Calculated properties

Task: estimate the r2SCAN+rVV10 result for MgZnTe₂ [#115].
Answer: specific isochoric heat capacity c_v at T = 298 K 0.275 kJ/(kg K)